Computed values

[DFT (r2SCAN)] As4MoTaW2 [#38], in the unit cell of TaW2MoP4: intrinsic resistivity at 300 K = 19.5 μΩ cm
[DFT (PBEsol)] Co2Ge2Sr [#139]: intrinsic resistivity at 300 K = 17.1 μΩ cm
[DFT (PBEsol)] Ta3CN2 [Ima2]: intrinsic resistivity at 300 K = 28.6 μΩ cm
[DFT (r2SCAN)] Ca3CuAl3Sn2 [P-62m]: intrinsic resistivity at 300 K = 35.3 μΩ cm
[DFT (PBEsol)] CaNi2As2 [P-3m1]: intrinsic resistivity at 300 K = 17.6 μΩ cm
[DFT (r2SCAN)] osbornite (titanium nitride), shear strain of +1.2% between the [001] and [110] directions: intrinsic resistivity at 300 K = 16.6 μΩ cm [observed: unstrained TiN (rock-salt, Fm-3m): resistivity 25 μΩ cm]
[DFT (r2SCAN)] Au5Cu [#189]: intrinsic resistivity at 300 K = 4.5 μΩ cm
[DFT (r2SCAN)] AlGaLaZn2 [#44]: intrinsic resistivity at 300 K = 18.1 μΩ cm
[DFT (r2SCAN)] InNY3 [#221]: intrinsic resistivity at 300 K = 24.9 μΩ cm
[DFT (PBEsol)] Ge2PdYZn [#119]: intrinsic resistivity at 300 K = 18.5 μΩ cm
[DFT (r2SCAN)] Mo4NbRu [#65]: intrinsic resistivity at 300 K = 21.4 μΩ cm
[DFT (r2SCAN)] Co2Ge2Zn [#164]: intrinsic resistivity at 300 K = 16.1 μΩ cm
[DFT (r2SCAN)] PtSiZn2 [#194]: intrinsic resistivity at 300 K = 19.8 μΩ cm
[DFT (r2SCAN)] Al10NbW [#149]: intrinsic resistivity at 300 K = 19.7 μΩ cm
[DFT (r2SCAN)] CaGeN [P4/nmm]: intrinsic resistivity at 300 K = 21.8 μΩ cm
[DFT (r2SCAN)] C2InSeZr4 [#187]: intrinsic resistivity at 300 K = 18.7 μΩ cm
[DFT (r2SCAN)] hexagonal osmium monoboride: intrinsic resistivity at 300 K = 7.7 μΩ cm
[DFT (r2SCAN)] Y2SiSe [P4/mmm]: intrinsic resistivity at 300 K = 20.6 μΩ cm
[DFT (r2SCAN)] ordered Ta0.5Nb1.5CN [#156]: intrinsic resistivity at 300 K = 32.4 μΩ cm
[DFT (r2SCAN)] Sr2AuCu [Amm2]: intrinsic resistivity at 300 K = 16.4 μΩ cm
[DFT (r2SCAN)] Ru2RhNiAl4 [Pmm2]: intrinsic resistivity at 300 K = 5.2 μΩ cm
[DFT (r2SCAN)] Al2GaTi [#139], in the unit cell of ZrGaAl2: intrinsic resistivity at 300 K = 13.9 μΩ cm
[DFT (PBEsol)] ordered TaTiGe0.5Si0.5 [#99]: intrinsic resistivity at 300 K = 18.0 μΩ cm
[DFT (r2SCAN)] Mo5NbTi2 [#12]: intrinsic resistivity at 300 K = 14.1 μΩ cm